First-principles data

* bare a-InGaZnO4 surface, Ga atom (bonded to 2 C, and to O of the surface) of intact adsorbed GaEt3, adsorbed at a surface density of 0.86 × 10¹⁴ per cm²: r2SCAN ΔSCF on r2SCAN+rVV10 geometries (remark: its lab check passed, but had no case like this; one small patch, and a learned potential made the glass; partly dissociated, with a bond stretched by over 18%; its calibration, in a metal, may not carry over; at best metastable, as a reacted form is lower) E_B(Ga 2p3/2) (adsorbate-free surface E_vac = 0, calibrated to one experimental line) 1122.98 eV